First-principles data

the (110) AgZnGa surface (space group I4mm, no. 107) (12.2 Å thick film) was studied in GGA-PBEsol, where its electronic DOS in a window of about ±0.2 eV centered on the Fermi energy equals 0.288 states/eV per atom.